First-principles data

Q: What does transition-state theory on rev-vdW-DF2//r2SCAN+rVV10 give for benzaldehyde adsorbed on a-HfO2 slab with 6.7 surface OH per nm² (slab cell with a surface area of 1.19 nm²) (remark: not checked against measurements; one patch of a glass that a learned potential made)?
A: The Arrhenius activation energy for molecular desorption (250 °C) is 1.02 eV, the lg(k_des/s⁻¹), molecular desorption, T = 150 °C is 5.8, the lg(k_des/s⁻¹), molecular desorption, T = 250 °C is 8.2, the lg(k_des/s⁻¹), molecular desorption, T = 350 °C is 9.7 and the lg(k_des/s⁻¹), molecular desorption, T = 450 °C is 10.8.

Task: estimate the transition-state theory on r2SCAN+rVV10 result for tetrakis(dimethylamido)titanium adsorbed on a full inhibitor layer of bis(dimethylamino)dimethylsilane (bound by SiMe2(NMe2)2 + H* → SiC4H12N* + C2H7N; 2.0 per nm²), less one molecule per cell, on a-TiO2 slab with 4.1 surface OH per nm² (slab cell with a surface area of 1.46 nm²) (remark: not checked against measurements; one patch of a glass that a learned potential made; with estimated vibrations).
Answer: Arrhenius activation energy for molecular desorption (250 °C) 1.41 eV, log10(A_des / s⁻¹) for molecular desorption at 250 °C 24.3, lg(k_des/s⁻¹), molecular desorption, T = 150 °C 7.5, lg(k_des/s⁻¹), molecular desorption, T = 250 °C 10.7 and lg(k_des/s⁻¹), molecular desorption, T = 350 °C 12.9

Q: What does transition-state theory on optB88-vdW//r2SCAN+rVV10 give for trimethylaluminium adsorbed on clean Cu(111) surface (slab cell with a surface area of 0.88 nm²) (remark: not checked against measurements)?
A: The Arrhenius activation energy for molecular desorption (250 °C) is 0.69 eV, the lg(k_des/s⁻¹), molecular desorption, T = 150 °C is 8.8, the lg(k_des/s⁻¹), molecular desorption, T = 250 °C is 10.4, the lg(k_des/s⁻¹), molecular desorption, T = 350 °C is 11.5 and the lg(k_des/s⁻¹), molecular desorption, T = 450 °C is 12.2.

Task: estimate the transition-state theory on r2SCAN+rVV10 result for tetrakis(ethylmethylamido)hafnium adsorbed on a full inhibitor layer of bis(dimethylamino)dimethylsilane (bound by SiMe2(NMe2)2 + H* → SiC4H12N* + C2H7N; 2.1 per nm²), less one molecule per cell, on a-SiO2 slab with 4.1 surface OH per nm² (slab cell with a surface area of 1.45 nm²) (remark: not checked against measurements; one patch of a glass that a learned potential made; the reference layer relaxed to a lower form; the slab has a lower form; with estimated vibrations).
Answer: Arrhenius activation energy for molecular desorption (250 °C) 0.77 eV, log10(A_des / s⁻¹) for molecular desorption at 250 °C 20.4, lg(k_des/s⁻¹), molecular desorption, T = 150 °C 11.2 and lg(k_des/s⁻¹), molecular desorption, T = 250 °C 13.0

Q: What does transition-state theory on ωB97M-V//r2SCAN+rVV10 give for Mo(CO)6 adsorbed on a full inhibitor layer of acetylacetone (enol) (bound by Hacac + NH2* → C5H7O2* + NH3; 3.4 per nm²), less one molecule per cell, on amorphous Si3N4 with surface densities of 4.3 NH2 and 4.3 NH per nm² (slab cell with a surface area of 1.16 nm²) (remark: not checked against measurements; one patch of a glass that a learned potential made; the slab has a lower form; with estimated vibrations)?
A: The Arrhenius activation energy for molecular desorption (250 °C) is 0.61 eV, the lg(k_des/s⁻¹), molecular desorption, T = 150 °C is 9.2, the lg(k_des/s⁻¹), molecular desorption, T = 250 °C is 10.6 and the lg(k_des/s⁻¹), molecular desorption, T = 350 °C is 11.5.

Task: estimate the transition-state theory on r2SCAN+rVV10 result for (2,4-dimethylpentadienyl)(ethylcyclopentadienyl)ruthenium adsorbed on a full inhibitor layer of acetic acid (bound by AcOH → C2H3O2* + ½ H2; 5.6 per nm²), less one molecule per cell, on clean TiN(100) surface (slab cell with a surface area of 1.78 nm²) (remark: not checked against measurements; with estimated vibrations).
Answer: Arrhenius activation energy for molecular desorption (250 °C) 1.17 eV, log10(A_des / s⁻¹) for molecular desorption at 250 °C 18.9, lg(k_des/s⁻¹), molecular desorption, T = 150 °C 5.0, lg(k_des/s⁻¹), molecular desorption, T = 250 °C 7.6 and lg(k_des/s⁻¹), molecular desorption, T = 350 °C 9.4

Q: What does transition-state theory on r2SCAN+rVV10 give for H2 adsorbed on a-Ta2O5 (4.7 OH/nm²) after the reaction O-H* + Ru(EtCp)2 → O-Ru(EtCp)* + EtCpH (slab cell with a surface area of 1.27 nm²) (remark: not checked against measurements; one patch of a glass that a learned potential made; the adsorbed molecule has a nearly broken bond; the slab has a lower form)?
A: The Arrhenius activation energy for molecular desorption (250 °C) is 0.42 eV, the log10(A_des / s⁻¹) for molecular desorption at 250 °C is 15.6, the lg(k_des/s⁻¹), molecular desorption, T = 150 °C is 10.5, the lg(k_des/s⁻¹), molecular desorption, T = 250 °C is 11.5, the lg(k_des/s⁻¹), molecular desorption, T = 350 °C is 12.1 and the lg(k_des/s⁻¹), molecular desorption, T = 450 °C is 12.6.

Q: What does transition-state theory on r2SCAN+rVV10 give for triethylaluminium adsorbed on a full inhibitor layer of aniline (bound by aniline → C6H6N* + ½ H2; 1.9 per nm²), less one molecule per cell, on bare Ru(0001) (1.57 nm² cell) (remark: not checked against measurements; with estimated vibrations)?
A: The Arrhenius activation energy for molecular desorption (250 °C) is 2.76 eV, the log10(A_des / s⁻¹) for molecular desorption at 250 °C is 19.9, the lg(k_des/s⁻¹), molecular desorption, T = 150 °C is -13.0, the lg(k_des/s⁻¹), molecular desorption, T = 250 °C is -6.7 and the lg(k_des/s⁻¹), molecular desorption, T = 350 °C is -2.4.